Computed values

crystal, symmetry, system, method, average volume per atom [Å³/atom]
K2LiScAs2, Ibam, -, HSEsol, 27
La2Cu2SeS3, P21, no spin, GGA-PBE, 21